Calculated properties

ε-TaN (space group P-62m); TPSS; average DOS within approximately ±0.4 eV of the Fermi level: 0.109 states/eV per atom
thorium chromium boride ThCr2B6 (space group Immm); rVV10; average DOS within approximately ±0.4 eV of the Fermi level: 0.420 states/eV per atom
MoSi5C6 (space group Cm), P_C (site 6 of 6), 1 of 18 replaced; AM05; average DOS within approximately ±0.4 eV of the Fermi level: 0.155 states/eV per atom
SrCuOS (space group Pm); AM05; average DOS within approximately ±0.4 eV of the Fermi level: 0.326 states/eV per atom